- P-doped Si3Ge (P-4m2, 1.04% of Si sites substituted, 3.8×10²⁰ cm⁻³), ordered alloy, neutral dopants repeated periodically, site with 4 Si neighbors, r2SCAN lattice constants of the undoped host, site symmetry -42m, SOC neglected: LAK on r2SCAN geometries (remark: not checked against measurements; another form is close in energy, and other methods may prefer it) dopant scattering potential for electrons (rms matrix element times cell volume, between states 0.57 Å⁻¹ apart and 0.21 eV from the band edge) 22 eV Å³
- MgZnO2 (Pmc2₁) with 3.12% Ce on the Mg site, 6.6×10²⁰ Ce atoms/cm³, ordered alloy, neutral dopants in a periodic supercell, undoped r2SCAN lattice parameters, without SOC: LAK on r2SCAN geometries (remark: not checked against measurements) dopant scattering potential for electrons (rms matrix element times cell volume, between states 0.56 Å⁻¹ apart and 0.78 eV from the band edge) 67 eV Å³
- crystalline InGaZnO4 (R3m) at a substitutional Mn doping level of 1.4×10²¹/cm³ (Zn-site fraction 11.1%), crystalline, Ga and Zn in distinct layers, ordered neutral dopants, lattice constants fixed at pristine r2SCAN values, SOC neglected: TASK on r2SCAN geometries (remark: not checked against measurements) dopant scattering potential for electrons (rms matrix element times cell volume, between states 0.73 Å⁻¹ apart and 1.51 eV from the band edge) 19 eV Å³
- InGaZnO4 (R3m) with Zr on 4% of the Zn sites (4.9×10²⁰ cm⁻³), crystal with Ga and Zn in separate layers, periodic array of neutral dopants, at the undoped r2SCAN lattice, no spin-orbit coupling: r2SCAN meta-GGA (remark: not checked against measurements) dopant scattering potential for electrons (rms matrix element times cell volume, between states 0.50 Å⁻¹ apart and 0.80 eV from the band edge) 52 eV Å³
- AlP (F-43m) at 6.25% S occupancy of the P site (1.5×10²¹ S atoms per cm³), neutral dopants on a regular lattice, r2SCAN cell of the dopant-free crystal, SOC off: TASK on r2SCAN geometries (remark: not checked against measurements) dopant scattering potential for electrons (rms matrix element times cell volume, between states 1.15 Å⁻¹ apart and 0.00 eV from the band edge) 49 eV Å³
- MgZnO2 (Pmc21) with Ga replacing 12.5% of the Zn atoms, i.e. 2.6×10²¹ Ga atoms per cm³, ordered alloy, neutral dopants in a periodic supercell, undoped r2SCAN lattice parameters, without SOC: TASK on r2SCAN geometries (remark: not checked against measurements) dopant scattering potential for electrons (rms matrix element times cell volume, between states 0.96 Å⁻¹ apart and 1.88 eV from the band edge) 29 eV Å³
- BP (F-43m) at 6.25% O occupancy of the P site (2.7×10²¹ O atoms per cm³), ordered neutral dopants, r2SCAN lattice parameters of the pristine host, site symmetry 3m, spin-orbit coupling neglected: r2SCAN meta-GGA (remark: not checked against measurements) dopant scattering potential for electrons (rms matrix element times cell volume, between states 1.39 Å⁻¹ apart and 0.10 eV from the band edge) 12 eV Å³